{"formula": "amorphous gallium zinc oxide with an atomic Ga:Zn ratio of 1:2", "case": "undefected", "xc": "HSE06 on r2SCAN geometries", "remark": "such values missed their lab check; a learned potential made the glass", "mean size of the quadrupole coupling C_Q of ⁶⁷Zn (highest of 7 quenched samples) [MHz]": 26.4, "scatter (1σ) of the mean size of the quadrupole coupling C_Q of ⁶⁷Zn (over 7 quenched samples) [MHz]": 2.0, "mean size of the quadrupole coupling C_Q of ⁷¹Ga (mean over 7 quenched samples) [MHz]": 15.8, "mean size of the quadrupole coupling C_Q of ⁷¹Ga (lowest of 7 quenched samples) [MHz]": 14.6, "mean size of the quadrupole coupling C_Q of ⁷¹Ga (highest of 7 quenched samples) [MHz]": 17.5, "scatter (1σ) of the mean size of the quadrupole coupling C_Q of ⁷¹Ga (over 7 quenched samples) [MHz]": 1.0}
{"formula": "amorphous In-Ga-Zn-O (In:Ga:Zn = 2:1:2)", "case": "28 Zn atoms, pristine, quenched model 6", "xc": "r2SCAN with semicore states", "remark": "such values missed their lab check; a learned potential made the glass", "mean size of the quadrupole coupling C_Q of ⁶⁷Zn (over all) [MHz]": 19.7, "mean size of the quadrupole coupling C_Q of ⁶⁷Zn (over the 23 bonded to 4 O) [MHz]": 18.8, "mean size of the quadrupole coupling C_Q of ⁶⁷Zn (over the 5 bonded to 5 O) [MHz]": 23.9}
{"formula": "amorphous gallium zinc oxide with an atomic Ga:Zn ratio of 1:1", "case": "36 Zn atoms, pristine, quenched model 6", "xc": "LAK on r2SCAN geometries", "remark": "such values missed their lab check; a learned potential made the glass", "mean size of the quadrupole coupling C_Q of ⁶⁷Zn (over all) [MHz]": 21.2, "mean size of the quadrupole coupling C_Q of ⁶⁷Zn (over the 32 bonded to 4 O) [MHz]": 20.8, "mean size of the quadrupole coupling C_Q of ⁶⁷Zn (over the 3 bonded to 5 O) [MHz]": 16.8}